DFT results

crystal	space group	theory	calculated VBM–CBM gap [eV]
triclinic CsKBi2O5	P1	hybrid DFT (HSE06)	2.30